Simulation summary

Q: What does HISS give for an O vacancy near the interface of SiO2 on relaxed Si0.75Ge0.25(001) (3.1 Å into the amorphous SiO2 from interface 1, at a site bonded to 2 Si) (remark: one site in one model; shallow levels aren't counted)?
A: The stable charge from the valence band maximum to the conduction band minimum of Si₀.₇₅Ge₀.₂₅ is 0.00 e.